Calculated properties

| Compound | Space group | Theory | Result |
|---|---|---|---|
| Sn$_{2}$GeSi$_{4}$C$_{3}$ | Cm | r2SCAN | average distance from Sn to the nearest atom 2.482 angstrom; average distance from Ge to the nearest atom 1.998 angstrom |
| Sn$_{4}$SiCGe$_{4}$ | P1 | r2SCAN | average distance from Sn to the nearest atom 2.345 angstrom |